When a C atom (in C5H13AlO; bonded to H, O and 2 C) of reacted AlMe2(OiPr) (turned into C5H14AlO2 (with OH from the slab, on Si)) on Si0.5Ge0.5(100), with OH on each dimer's Si and H on its Ge, on alternate sides of the row (coverage 0.82 per nm²) is calculated with HSE06 ΔSCF on r2SCAN+rVV10 geometries (remark: not checked against measurements; one random arrangement of the alloy; other products may be lower; less sure, as electrons probably drifted into a level that the hole pulls down), the C 1s core-level shift (CLS) referenced to the C atom with H, O and 2 C neighbors in gas-phase Al(CH3)2(OiPr) is -0.81 eV.
We ran PBEsol ΔSCF on r2SCAN+rVV10 geometries on a C atom (bonded to 3 H and Si; one of 2 alike) of intact adsorbed SiMe2(NMe2)2 on pristine In0.5Ga0.5As (110) facet (areal coverage of 0.69 per square nanometer) (remark: not checked against measurements; the alloy is an ordered stand-in) and found that its C 1s binding energy shift relative to C bonded to 3 H and one Si in gas-phase SiMe2(NMe2)2 is -0.19 eV.
When a C atom (bonded to 3 C and Pt) of intact adsorbed Pt(MeCp)Me3 on OH-terminated m-ZrO2(-111) (4.5 bridging OH nm⁻²) (areal coverage of 0.75 per square nanometer) is calculated with HSE06 ΔSCF on r2SCAN+rVV10 geometries (remark: not checked against measurements), the core-level C 1s binding-energy shift (relative to C bonded to 3 C and Pt in gaseous Pt(MeCp)Me3) is -0.77 eV.
We ran HSE06 ΔSCF on r2SCAN+rVV10 geometries on a C atom (bonded to H and 2 C; one of 5 alike) of intact adsorbed aniline on (0001) face of alpha-phase Al2O3, hydroxylated to 5.1 terminally bound and 5.1 bridge-bonded OH per nm² (areal coverage of 0.73 per square nanometer) (remark: not checked against measurements; at best metastable, as a reacted form is lower; a bond of the surface opens) and found that its C 1s core-level shift (CLS) vs. C bonded to H and 2 C in gas-phase aniline, averaged over 5 such atoms is 1.36 eV.
When a C atom (in C4F3; bonded to F and C, and to N of the surface) of reacted hexafluorobutadiene (split into 3 × F (on Al) and C4F3 (on Al and N)) on bare AlN(10-10) (coverage 1.08 per nm²) is calculated with HSE06 ΔSCF on r2SCAN+rVV10 geometries (remark: not checked against measurements; other products may be lower; less sure, as electrons probably drifted into a level that the hole pulls down), the C 1s binding energy shift relative to C bonded to 2 F and C in gas-phase C4F6 is -2.66 eV.
When a C atom (bonded to O and 2 C, and to O of the surface) of intact adsorbed hexafluoroacetylacetone (enol) on hydroxylated hexagonal La2O3(0001) (10.0 OH/nm²) (areal coverage of 0.83 per square nanometer) is calculated with HSE06 ΔSCF on r2SCAN+rVV10 geometries (remark: not checked against measurements; one of several forms of this termination; the surface is metastable, as it has a lower form; a bond of the surface opens; a little less sure, as it converged slowly), the C 1s ΔBE (ref. C in gas-phase hfacH, bonded to O and 2 C, bonds to non-H atoms 1.23, 1.43 and 1.54 Å) is -2.55 eV.
We ran r2SCAN ΔSCF on r2SCAN+rVV10 geometries on a C atom (in C3H8AlO2; bonded to 3 H and C; one of 2 alike) of the adsorbed product of the step O-AlMe(OiPr)* + H2O → O-Al(OH)(OiPr)* + CH4 (earlier: AlMe2(OiPr) monomer binds at O-H and loses Me as CH4) on hydroxylated monoclinic HfO2(-111) surface (2.3 terminal OH/nm², 2.3 bridging OH/nm²) (areal coverage of 0.76 per square nanometer) (remark: not checked against measurements; the product may have lower forms) and found that its C 1s binding energy shift relative to C bonded to 3 H and C in gas-phase AlMe2(OiPr) is -0.52 eV, its initial-state part of the C 1s shift (relative to C bonded to 3 H and C in gaseous AlMe2(OiPr)) is 0.52 eV and its final-state (screening) contribution to the C 1s core-level binding-energy shift relative to C bonded to 3 H and C in gaseous AlMe2(OiPr) is -1.04 eV.
We ran r2SCAN ΔSCF on r2SCAN+rVV10 geometries on a C atom (in C13H17HfO; bonded to 3 H and C; one of 2 alike) of reacted Hf(MeCp)2Me(OMe) (split into C13H17ClHfO (with Cl from the slab, with no bond to the surface) and CH3 (on Si)) on (2×1)-reconstructed Si(100) surface with each dimer atom capped by one Cl (areal coverage of 0.42 per square nanometer) (remark: not checked against measurements; other products may be lower) and found that its core-level C 1s binding-energy shift (relative to C bonded to 3 H and C in gaseous Hf(MeCp)2Me(OMe)) is -0.60 eV, its initial-state part of the C 1s shift (relative to C bonded to 3 H and C in gaseous Hf(MeCp)2Me(OMe)) is 0.14 eV and its final-state (screening) part of the C 1s shift (relative to C bonded to 3 H and C in gaseous Hf(MeCp)2Me(OMe)) is -0.74 eV.
We ran RPBE ΔSCF on r2SCAN+rVV10 geometries on a C atom (bonded to 3 H and N; one of 4 alike) of intact adsorbed W(NtBu)2(NMe2)2 on clean Ru(0001) (areal coverage of 0.63 per square nanometer) (remark: not checked against measurements; partly dissociated, with a bond stretched by over 18%; at best metastable, as a reacted form is lower) and found that its core-level C 1s binding-energy shift (relative to C bonded to 3 H and N in gaseous W(NtBu)2(NMe2)2, after adding the adsorbate-free surface's work function) is -0.66 eV.
We ran HSE06 ΔSCF on r2SCAN+rVV10 geometries on a C atom (in C8H17FeN2; bonded to 3 H and C; C-C 1.50 Å) of the adsorbed product of the step O-H* + Fe(iPr-amd)2 → O-Fe(iPr-amd)* + HiPr-amd (iPr-amd = N,N'-diisopropylacetamidinato) on low-cristobalite SiO2 (101) facet terminated by single silanols at 4.9/nm² (areal coverage of 0.61 per square nanometer) (remark: not checked against measurements; the product may have lower forms; less sure, as electrons probably drifted into a level that the hole pulls down) and found that its C 1s BE shift from C with 4 bonded H neighbors in CH4 vapor is -0.01 eV.
We ran HSE06 ΔSCF on r2SCAN+rVV10 geometries on a C atom (in C2H5Zn; bonded to 2 H, C and Zn) of the adsorbed product of the step O-H* + ZnEt2 → O-ZnEt* + C2H6 on Ge(100)(2×1) with 0.5 ML OH and 0.5 ML H paired on each dimer, with OH confined to one side of the row (areal coverage of 0.78 per square nanometer) (remark: not checked against measurements; the product may have lower forms) and found that its C 1s binding energy shift referenced to C bonded to 2 H, C and Zn in gaseous diethylzinc is -1.05 eV.
When Be on Si's site next to Sc on Si's site in 4H-SiC (P63mc) (4H polytype, charge -1, on the Si site with 4 C at 1.88 to 1.89 Å, atom: C with 1 Be at 1.77 Å, 2 Si at 1.87 to 1.88 Å and 1 Sc at 2.21 Å, 1.8 Å from the defect) is calculated with r2SCAN ΔSCF (remark: such values missed their lab check; HSE06 may give another structure; less sure, as charge may have moved towards the hole), the C 1s BE shift referenced to the same crystallographic site in the pristine host is -0.73 eV, the C 1s binding energy minus its site-averaged value in the defect-free lattice is -0.76 eV and the core-hole screening component of the carbon 1s XPS chemical shift vs. the same crystallographic site in the defect-free crystal is -1.08 eV.